DFT results

| Formula | Symmetry | System | Functional | Result |
|---|---|---|---|---|
| Ti3Fe2Ag | P4/mmm, No. 123 | - | EAM (force field) | average volume per atom 15 Å³ per atom |
| Y2BiO2 | I4/mmm, No. 139 | at a pressure of 7.5 GPa | DFT-HSE06 | density of states within about 0.2 eV of the Fermi energy 0.097 states/eV per atom |
| C6H8N3S5Re | P-1, No. 2 | - | r²SCAN+D3(BJ) | bulk elastic modulus 13 GPa |
| VReSe4 | Cm, No. 8 | at a pressure of 2 GPa | r²SCAN+rVV10 | average volume per atom 19 Å³ per atom |